Relaxed structures from a DFT study of interstitial H next to interstitial O in Ga2O3 (C2/m)

They can include metastable forms and reference structures, such as a clean host or a free molecule. Learned potentials proposed many of the starting structures, and made any amorphous part.

A periodic cell (Ga68HO103, charge +1), relaxed in HSE06:
172
Lattice="-3.3507 -4.5598 -11.2842 -1.3888 -12.1593 5.641 -10.8679 6.0797 -5.6454" pbc="T T T"
Ga -13.523 1.475 -15.266
O -13.056 -4.575 -13.484
O -13.059 -1.564 -13.503
O -13.09 1.429 -13.489
Ga -10.176 -3.036 -12.967
Ga -10.19 0.002 -12.947
O -9.199 -4.56 -12.659
O -9.201 -1.517 -12.66
Ga -13.403 -6.088 -12.348
Ga -13.418 -3.059 -12.339
Ga -13.414 -0.066 -12.344
O -5.428 -4.587 -11.665
O -11.52 -3.046 -11.666
O -11.498 -6.091 -11.625
O -11.527 -0.008 -11.643
O -13.549 -7.588 -10.956
O -7.451 -6.092 -10.944
O -13.559 -4.596 -10.887
O -7.469 -3.043 -10.926
O -13.573 -1.539 -10.928
Ga -11.601 -7.671 -10.352
Ga -5.557 -6.104 -10.255
Ga -11.654 -4.496 -10.307
Ga -11.683 -10.66 -10.241
Ga -5.629 -3.086 -10.243
Ga -11.689 -1.498 -10.232
Ga -11.679 1.523 -10.234
O -9.753 -7.595 -9.911
O -3.65 -6.115 -9.921
O -9.781 -4.57 -9.901
O -9.782 -1.517 -9.919
O -9.777 1.529 -9.924
Ga -8.772 -9.127 -9.626
Ga -8.759 -6.076 -9.628
Ga -8.802 -3.036 -9.621
Ga -8.798 0.004 -9.626
O -12.035 -12.163 -9.081
O -11.98 -9.102 -9.118
O -5.907 -7.619 -9.089
O -5.938 -4.604 -9.084
O -12.008 -3.033 -9.091
O -5.87 -1.541 -9.089
O -12.025 0.013 -9.076
O -12.03 3.058 -9.099
O -11.955 -6.054 -9.023
H -12.905 -6.311 -8.836
O -8.335 -12.157 -7.851
O -8.326 -9.124 -7.852
O -13.88 -6.946 -7.883
O -8.31 -3.03 -7.86
O -8.323 0.006 -7.859
O -8.336 -6.08 -7.849
Ga -5.449 -10.657 -7.304
Ga -11.581 -9.117 -7.329
Ga -5.445 -7.628 -7.316
Ga -5.451 -4.6 -7.32
Ga -11.572 -3.014 -7.309
Ga -5.41 -1.536 -7.316
Ga -11.559 0.015 -7.302
Ga -11.567 3.053 -7.318
Ga -11.475 -6.06 -7.132
O -4.453 -12.175 -6.998
O -10.594 -10.634 -7.025
O -4.452 -9.143 -7.012
O -10.567 -7.615 -7.007
O -4.458 -6.113 -7.015
O -10.547 -4.515 -7.011
O -4.466 -3.084 -7.014
O -10.57 -1.505 -7.023
O -10.574 1.537 -7.028
O -10.576 4.57 -7.017
Ga -8.682 -13.673 -6.692
Ga -8.679 -10.638 -6.696
Ga -8.649 -7.609 -6.692
Ga -8.637 -4.545 -6.698
Ga -8.655 -1.511 -6.701
Ga -8.661 1.523 -6.7
Ga -2.578 -3.172 -6.626
O -6.788 -13.679 -6.012
O -6.79 -10.648 -6.009
O -12.935 -9.107 -6.041
O -6.78 -7.61 -6.012
O -6.777 -4.571 -6.014
O -6.756 -1.512 -6.022
O -6.768 1.516 -6.017
O -12.832 -5.977 -5.883
O -2.694 -1.498 -5.359
O -8.845 -12.164 -5.283
O -8.832 -9.126 -5.285
O -8.836 -6.082 -5.292
O -2.707 -4.582 -5.258
O -8.807 -3.025 -5.296
O -8.821 0.001 -5.29
O -8.826 3.035 -5.288
Ga -6.975 -12.161 -4.602
Ga -6.949 -9.126 -4.6
Ga -13.069 -7.572 -4.591
Ga -6.946 -6.086 -4.608
Ga -6.927 -3.032 -4.616
Ga -6.932 0.001 -4.617
Ga -6.944 3.039 -4.603
O -5.119 -15.33 -4.409
Ga -4.219 -13.769 -4.306
O -5.051 -12.165 -4.273
O -5.037 -9.124 -4.279
O -11.158 -7.593 -4.276
O -5.038 -6.084 -4.281
O -5.018 -3.035 -4.292
O -11.145 -1.522 -4.263
O -5.014 0.005 -4.299
O -11.157 1.5 -4.276
O -11.126 -4.544 -4.238
Ga -4.06 -10.641 -3.952
Ga -10.171 -9.115 -3.987
Ga -4.054 -7.603 -3.985
Ga -10.157 -6.081 -3.977
Ga -4.062 -4.567 -3.971
Ga -10.134 -3.027 -3.991
Ga -4.027 -1.516 -4.015
Ga -10.155 -0.006 -3.985
Ga -10.17 3.016 -3.993
O -7.28 -4.556 -3.463
O -7.274 -1.516 -3.452
O -7.275 1.515 -3.454
O -7.281 -10.646 -3.44
O -7.291 -7.601 -3.447
O -3.723 -14.193 -2.554
O -3.581 -10.528 -2.185
O -9.711 -9.116 -2.214
O -3.576 -7.557 -2.218
O -9.697 -6.092 -2.208
O -3.591 -4.55 -2.208
O -9.677 -3.035 -2.215
O -3.598 -1.525 -2.236
O -3.6 1.526 -2.198
Ga -6.815 -10.642 -1.669
Ga -6.839 -7.6 -1.671
Ga -6.809 -4.567 -1.7
Ga -6.821 -1.523 -1.681
O -5.798 -12.166 -1.414
O -5.843 -9.111 -1.371
O -5.84 -6.085 -1.387
O -11.962 -4.54 -1.394
O -5.844 -3.043 -1.379
Ga -10.043 -4.572 -1.095
Ga -3.928 -3.035 -1.058
Ga -3.936 -0.013 -1.073
Ga -3.926 -9.041 -1.043
Ga -10.058 -7.607 -1.047
Ga -3.93 -6.058 -1.048
Ga -3.946 -12 -0.931
O -2.028 -9.084 -0.354
O -8.172 -7.598 -0.364
O -2.034 -6.07 -0.362
O -8.156 -4.569 -0.402
O -2.042 -3.043 -0.376
O -4.092 -10.596 0.398
O -4.093 -7.581 0.355
O -10.218 -6.068 0.36
O -4.092 -4.562 0.354
Ga -2.185 -7.585 1.032
Ga -2.201 -4.57 1.04
Ga -2.169 -10.613 1.096
O -6.427 -9.108 1.371
O -6.421 -6.078 1.36
Ga -5.451 -10.624 1.679
Ga -5.432 -7.593 1.657
O -2.567 -12.148 2.235
O -2.558 -9.097 2.196
O -2.544 -6.088 2.204
Ga -2.093 -12.15 4.004
Ga -2.116 -9.115 3.958

A periodic cell (Ga68HO103, charge -1), relaxed in HSE06:
172
Lattice="-3.3507 -4.5598 -11.2842 -1.3888 -12.1593 5.641 -10.8679 6.0797 -5.6454" pbc="T T T"
Ga -13.536 -1.449 -15.221
Ga -13.458 1.712 -15.116
O -13.055 -4.601 -13.467
O -13.073 -1.652 -13.453
O -13.045 1.141 -13.39
Ga -10.193 -3.051 -12.938
Ga -10.227 -0.012 -12.92
O -9.187 -4.564 -12.675
O -9.216 -1.529 -12.647
Ga -13.41 -6.121 -12.325
Ga -13.432 -3.131 -12.283
Ga -13.458 -0.193 -12.245
O -5.427 -4.6 -11.712
O -11.489 -6.084 -11.646
O -11.515 -3.077 -11.621
O -11.5 -0.075 -11.564
O -13.548 -7.598 -10.984
O -7.423 -6.084 -10.965
O -13.568 -4.61 -10.865
O -7.46 -3.048 -10.938
O -13.587 -1.586 -10.864
Ga -11.668 -10.652 -10.252
Ga -11.609 -7.623 -10.31
Ga -5.489 -6.061 -10.268
Ga -5.617 -3.049 -10.26
Ga -11.646 -4.558 -10.247
Ga -11.665 -1.534 -10.193
Ga -11.69 1.497 -10.22
O -9.703 -7.583 -9.973
O -3.607 -5.989 -9.882
O -9.735 -4.559 -9.914
O -9.757 -1.525 -9.877
O -9.783 1.533 -9.884
Ga -8.789 -9.128 -9.637
Ga -8.73 -6.073 -9.639
Ga -8.764 -3.037 -9.611
Ga -8.798 0.012 -9.603
O -11.996 -12.167 -9.071
O -11.774 -9.116 -9.133
O -5.889 -7.592 -9.099
O -11.85 -6.101 -9.052
O -5.949 -4.585 -9.093
O -11.987 -3.057 -9.056
O -5.948 -1.532 -9.072
O -12.034 3.06 -9.108
O -12.019 -0.008 -9.042
H -13.242 -6.333 -8.678
O -14.288 -8.81 -8.479
O -8.354 -9.125 -7.857
O -8.361 -12.156 -7.845
O -8.343 -6.084 -7.844
O -8.3 -3.029 -7.842
O -8.334 0.019 -7.832
Ga -5.464 -13.686 -7.284
Ga -5.463 -10.668 -7.279
Ga -11.567 -9.129 -7.33
Ga -5.467 -7.645 -7.318
Ga -5.435 -4.599 -7.335
Ga -11.576 -3.017 -7.273
Ga -5.4 -1.532 -7.325
Ga -11.555 0.012 -7.275
Ga -11.564 3.056 -7.332
Ga -11.432 -6.06 -7.24
O -4.449 -12.176 -7.051
O -4.429 -3.081 -7.063
O -10.609 -10.659 -6.994
O -4.472 -9.154 -6.993
O -10.56 -7.625 -6.972
O -4.503 -6.138 -6.971
O -10.535 -4.509 -6.991
O -10.565 -1.507 -7.001
O -10.577 1.541 -7.015
O -10.582 4.571 -7.025
Ga -2.491 -3.267 -6.767
Ga -8.698 -13.684 -6.707
Ga -8.7 -10.638 -6.689
Ga -8.658 -7.615 -6.68
Ga -8.63 -4.545 -6.689
Ga -8.652 -1.508 -6.689
Ga -8.669 1.541 -6.673
O -6.853 -13.67 -6.055
O -6.834 -10.623 -6.025
O -12.899 -9.145 -6.027
O -6.797 -7.62 -6.008
O -12.872 -6.034 -6.049
O -6.766 -4.566 -6.02
O -6.745 -1.51 -6.024
O -6.772 1.522 -6.003
O -2.67 -1.489 -5.453
O -8.868 -12.155 -5.276
O -8.849 -9.119 -5.269
O -8.832 -6.07 -5.277
O -8.803 -3.019 -5.287
O -8.82 0.012 -5.271
O -8.834 3.051 -5.251
O -2.696 -4.595 -5.236
Ga -13.079 -7.594 -4.658
Ga -7.012 -12.168 -4.604
Ga -6.946 -9.141 -4.593
Ga -6.939 -6.086 -4.609
Ga -6.916 -3.03 -4.618
Ga -6.926 0 -4.611
Ga -6.948 3.038 -4.583
O -5.165 -15.225 -4.539
O -5.159 -12.182 -4.424
O -5.048 -9.183 -4.256
O -11.17 -7.583 -4.277
O -5.036 -6.105 -4.262
O -11.142 -4.544 -4.287
O -5.002 -3.042 -4.323
O -11.132 -1.493 -4.265
O -5.005 -0.016 -4.331
O -11.144 1.553 -4.262
Ga -4.118 -13.727 -4.073
Ga -3.982 -1.529 -4.085
Ga -10.181 -9.103 -3.964
Ga -10.169 -6.071 -3.967
Ga -4.055 -4.578 -3.975
Ga -10.15 -3.021 -3.991
Ga -10.156 0.035 -3.96
Ga -4.068 -10.766 -3.879
Ga -4.091 -7.657 -3.936
O -7.262 -4.55 -3.469
O -7.264 -1.517 -3.458
O -7.333 -10.636 -3.426
O -7.294 -7.596 -3.449
O -7.264 1.504 -3.437
O -3.348 -12.48 -2.835
O -3.585 -1.522 -2.285
O -9.729 -9.095 -2.186
O -3.589 -7.498 -2.185
O -9.705 -6.083 -2.198
O -3.581 -4.526 -2.209
O -9.672 -3.047 -2.232
O -3.611 1.515 -2.216
O -3.653 -10.316 -2.127
Ga -6.821 -10.619 -1.669
Ga -6.873 -7.564 -1.668
Ga -6.818 -4.544 -1.696
Ga -6.819 -1.521 -1.684
O -5.789 -12.146 -1.452
O -11.952 -4.554 -1.478
O -5.846 -6.064 -1.393
O -5.822 -3.032 -1.415
O -5.9 -9.068 -1.326
Ga -3.891 -11.945 -1.054
Ga -3.913 -3.006 -1.069
Ga -3.925 -0.022 -1.093
Ga -3.974 -8.949 -0.978
Ga -10.083 -7.576 -0.999
Ga -3.932 -6.009 -1.035
Ga -10.053 -4.556 -1.048
O -8.187 -7.585 -0.351
O -8.144 -4.551 -0.405
O -2.024 -3.029 -0.379
O -2.015 -9.064 -0.311
O -2.029 -6.055 -0.34
O -4.079 -10.603 0.405
O -4.09 -7.561 0.391
O -10.208 -6.042 0.389
O -4.081 -4.552 0.356
Ga -2.185 -4.551 1.046
Ga -2.189 -10.602 1.073
Ga -2.174 -7.577 1.075
O -6.393 -6.098 1.322
O -6.425 -9.129 1.378
Ga -5.445 -10.649 1.662
Ga -5.446 -7.609 1.672
O -2.544 -12.162 2.173
O -2.556 -9.096 2.218
O -2.54 -6.066 2.218
Ga -2.091 -12.15 3.967

A periodic cell (Ga68HO103, net moment 1 μB), relaxed in HSE06:
172
Lattice="-3.3507 -4.5598 -11.2842 -1.3888 -12.1593 5.641 -10.8679 6.0797 -5.6454" pbc="T T T"
Ga -13.61 1.531 -15.264
O -13.052 -4.569 -13.484
O -13.034 -1.536 -13.502
O -13.095 1.54 -13.5
Ga -10.167 -0.011 -12.952
Ga -10.178 -3.059 -12.948
O -9.192 -1.536 -12.653
O -9.176 -4.573 -12.647
Ga -13.395 -6.082 -12.331
Ga -13.412 -3.035 -12.334
Ga -13.348 -0.007 -12.338
O -11.505 -6.081 -11.65
O -11.515 -3.044 -11.652
O -11.504 0.001 -11.653
O -5.405 -4.564 -11.608
O -13.555 -7.573 -10.925
O -7.449 -6.097 -10.863
O -13.568 -4.556 -10.918
O -7.422 -3.043 -10.894
O -13.537 -1.541 -10.904
Ga -5.509 -2.89 -10.373
Ga -11.712 -10.652 -10.231
Ga -11.705 -7.62 -10.242
Ga -5.588 -6.241 -10.169
Ga -11.705 -4.551 -10.247
Ga -11.676 -1.529 -10.235
Ga -11.679 1.522 -10.225
O -9.804 -7.656 -9.944
O -3.687 -6.121 -9.88
O -9.796 -4.528 -9.946
O -9.762 -1.518 -9.913
O -9.766 1.52 -9.916
Ga -8.921 -6.097 -9.707
Ga -8.773 -9.15 -9.636
Ga -8.781 -3.034 -9.615
Ga -8.773 0.004 -9.632
O -12.025 -12.176 -9.078
O -12.052 -9.131 -9.077
O -5.809 -7.871 -9.125
O -11.998 -6.083 -9.082
O -12.023 -3.04 -9.076
O -5.867 -1.439 -9.102
O -12.007 -0.007 -9.082
O -12.018 3.039 -9.072
O -5.258 -4.103 -8.986
O -6.316 -5.733 -8.364
H -7.302 -5.848 -8.14
O -8.346 -12.155 -7.868
O -8.357 -9.114 -7.853
O -8.596 -6.081 -7.861
O -8.321 -0.002 -7.857
O -8.322 -3.072 -7.841
Ga -5.431 -7.54 -7.353
Ga -5.419 -10.617 -7.315
Ga -11.589 -9.136 -7.308
Ga -11.577 -6.081 -7.298
Ga -11.589 -3.026 -7.302
Ga -5.422 -1.527 -7.322
Ga -11.545 -0.007 -7.314
Ga -11.568 3.037 -7.3
Ga -5.338 -4.58 -7.147
O -4.439 -12.149 -7.012
O -10.584 -10.645 -7.018
O -4.448 -9.098 -7
O -10.622 -7.617 -6.99
O -10.623 -4.544 -6.985
O -10.564 -1.528 -7.021
O -10.572 1.518 -7.027
O -10.592 4.557 -6.994
O -4.343 -6.114 -6.869
O -4.424 -2.99 -6.837
Ga -8.68 -13.664 -6.719
Ga -8.671 -10.64 -6.706
Ga -8.722 -7.628 -6.655
Ga -2.524 -3.029 -6.665
Ga -8.65 -1.521 -6.696
Ga -8.665 1.515 -6.689
Ga -8.738 -4.528 -6.616
O -6.779 -13.634 -6.06
O -6.779 -10.618 -6.02
O -12.912 -9.123 -5.998
O -6.804 -7.567 -6.043
O -12.912 -6.074 -5.993
O -6.773 -1.532 -6.018
O -6.779 1.515 -6.009
O -6.794 -4.545 -5.947
O -8.827 -12.149 -5.298
O -8.841 -9.113 -5.282
O -8.855 -6.072 -5.274
O -8.842 -3.039 -5.27
O -8.81 -0.022 -5.293
O -8.835 3.028 -5.277
O -2.676 -4.553 -5.25
O -2.688 -1.501 -5.249
Ga -6.935 -12.088 -4.596
Ga -6.938 -9.084 -4.621
Ga -13.074 -7.6 -4.582
Ga -6.953 -6.062 -4.584
Ga -6.937 -3.048 -4.58
Ga -6.928 -0.012 -4.612
Ga -6.949 3.027 -4.595
O -4.949 -15.109 -4.385
O -5.021 -12.119 -4.275
O -5.037 -9.093 -4.274
O -11.165 -7.605 -4.256
O -11.165 -4.572 -4.259
O -11.15 -1.543 -4.271
O -5.026 -0.015 -4.262
O -11.107 1.46 -4.313
O -5.044 -6.068 -4.236
O -5.037 -3.049 -4.199
Ga -4.002 -13.616 -3.963
Ga -4.042 -10.602 -3.975
Ga -10.173 -9.121 -3.97
Ga -4.034 -7.581 -3.996
Ga -10.182 -6.088 -3.957
Ga -4.026 -4.564 -3.971
Ga -10.174 -3.059 -3.964
Ga -4.035 -1.532 -3.963
Ga -10.131 -0.042 -3.978
Ga -10.18 3.006 -3.98
O -7.292 -10.592 -3.446
O -7.303 -7.587 -3.45
O -7.319 -4.556 -3.411
O -7.289 -1.523 -3.441
O -7.274 1.5 -3.441
O -3.581 -13.657 -2.186
O -3.585 -10.63 -2.2
O -9.719 -9.12 -2.198
O -3.589 -7.604 -2.214
O -9.72 -6.093 -2.19
O -3.569 -4.583 -2.201
O -9.721 -3.054 -2.193
O -3.589 -1.531 -2.179
O -3.591 1.514 -2.193
Ga -6.832 -10.634 -1.671
Ga -6.852 -7.601 -1.671
Ga -6.821 -1.527 -1.672
Ga -6.843 -4.564 -1.645
O -5.843 -12.148 -1.375
O -5.852 -9.112 -1.377
O -5.859 -6.088 -1.375
O -11.973 -4.568 -1.398
O -5.84 -3.049 -1.355
Ga -3.948 -6.1 -1.057
Ga -3.923 -3.075 -1.051
Ga -3.939 -12.148 -1.027
Ga -3.942 -9.116 -1.049
Ga -10.071 -7.606 -1.026
Ga -10.073 -4.577 -1.034
Ga -3.912 -0.011 -1.026
O -2.052 -9.121 -0.357
O -8.18 -7.608 -0.359
O -2.029 -6.121 -0.379
O -8.192 -4.579 -0.355
O -2.052 -3.068 -0.378
O -4.102 -4.608 0.338
O -4.099 -10.642 0.367
O -4.102 -7.614 0.35
O -10.257 -6.099 0.378
Ga -2.201 -7.652 1.042
Ga -2.158 -4.702 0.999
Ga -2.208 -10.663 1.051
O -6.426 -9.137 1.374
O -6.44 -6.092 1.369
Ga -5.448 -7.609 1.639
Ga -5.434 -10.652 1.67
O -2.553 -12.168 2.225
O -2.553 -9.148 2.2
O -2.542 -6.166 2.203
Ga -2.111 -12.169 4.004
Ga -2.054 -9.109 3.954
